Computed values

Crystal, Symmetry, Theory, Remark, Formation energy [eV/atom]
monoclinic La₄SeS₃Cl₄, Pm, GGA-PBEsol, -, -2.31
trigonal Ba₃Mg₂, P3̄m1, WC, -, 0.10
trigonal NaGeO₆I, P312, LAK, -, -1.26
stannite Cu2ZnGeS4, I-42m, LDA, -, -0.57
trigonal Mg₄SnZnO₆, P3̄m1, GGA-PBEsol, -, -2.20
orthorhombic SrSnZnSb₂, Cmc2₁, PET-MAD-S 1.6 (machine-learned potential), -, -0.47
orthorhombic Pd₅PtGe₃, Amm2, r²SCAN+rVV10, doubtful: it includes the strain energy of another functional's geometry, -0.53
orthorhombic CrIrSe, Cmcm, r²SCAN+D3(BJ), -, -0.25
tetragonal Zr₃MoRh₂, P4/mmm, LDA, doubtful: it includes the strain energy of another functional's geometry, -0.55
tetragonal LaRh₂B₂N, I4/mmm, LAK, -, -1.01
rhombohedral YScAsTe, R3m, PET-OMat-S (machine-learned potential), -, -1.39
monoclinic PdSnSe₄, C2/m, LDA, -, -0.34